{"compound": "Na4FeO5", "space_group": "P-1, #2", "method": "r2SCAN+U", "largest atomic moment [μB]": 2.60, "magnetisation [T]": 0.00, "lead of parallel spins over the best other order [meV per magnetic atom]": -21}
{"compound": "Cu3O4", "space_group": "Fd-3m, #227", "method": "PBE", "largest atomic moment [μB]": 0.63, "magnetisation [T]": 0.00, "size of the spin polarisation at Fermi level [%]": 0.0, "lead of parallel spins over the best other order [meV per magnetic atom]": -21}